With HSEsol, we obtain for Fe2Ti5Zr6HfSe4 (Cm, No. 8) a density of states within about 0.4 eV of the Fermi level of 0.483 states/eV per atom. With MS0, we obtain for Ir3CoTi4Ge4 (Pm, No. 6) a density of states within about 0.4 eV of the Fermi level of 0.647 states/eV per atom. With DFT-HSE06, we obtain for Al5Ni2PtCo2 (P4mm, No. 99) a density of states within about 0.4 eV of the Fermi level of 0.278 states/eV per atom. Calculations on a neutral Y-on-Sc antisite in YScPd2 (Fm-3m) (32-atom cell) with OFR2 yield a density of states within about 0.4 eV of the Fermi level of 0.656 states/eV per atom. With HSEsol, we obtain for the Al_{Si} defect (site 2 of 5) in Ge6Si5C (Pm, No. 6) (1 out of 10) a density of states within about 0.4 eV of the Fermi level of 0.116 states/eV per atom. With HISS, we obtain for Cu4AuU (F-43m, No. 216) (remark: not the ground state) a density of states within about 0.4 eV of the Fermi level of 0.590 states/eV per atom, a spin polarisation near the Fermi level of 79.26 % and a largest spin moment on one atom of 1.177 μB. Calculations on the Zn_{Au} defect in Au2Nb3 (I4/mmm, No. 139) (1 out of 10) with BLYP yield a density of states within about 0.4 eV of the Fermi level of 0.642 states/eV per atom. With rev-vdW-DF2, we obtain for the neutral V_{Hf} defect (site 3 of 3) in Sn2Hf3Se5Te5 (P1, No. 1) (30 atoms per supercell) (remark: doubtful: the cell, or its vacuum, may be too small for this result) a density of states within about 0.4 eV of the Fermi level of 0.344 states/eV per atom. With DFT-r2SCAN, we obtain for the Pd_{Ag} defect in L12 InAg3 (1 out of 24) (remark: doubtful) a density of states within about 0.4 eV of the Fermi level of 0.313 states/eV per atom. Calculations on the neutral Li_{i} defect in PtNbHfS6 (P3m1, No. 156) (36 atoms per supercell) with HSE06+D3(BJ) yield a density of states within about 0.4 eV of the Fermi level of 0.229 states/eV per atom. Calculations on the As_{S} defect (site 4 of 4) in GaIn3S4Te2 (Cm, No. 8) (1 out of 12) with DFT-HSE06 yield a density of states within about 0.4 eV of the Fermi level of 0.141 states/eV per atom. With DFT-HSE06, we obtain for Ni3ZrGe2Si2 (Pm, No. 6) a density of states within about 0.4 eV of the Fermi level of 0.282 states/eV per atom.